With LAK on r²SCAN geometries, we obtain for a Zn atom (bonded to 4 O at 1.91 to 2.12 Å) in amorphous InGaZnO₄ generated with a cooling rate of 270 K/ps (pristine, quenched model 4) (remark: such values missed their lab check; a learned potential made the glass) a ⁶⁷Zn quadrupole coupling constant (C_Q) of 21.1 MHz.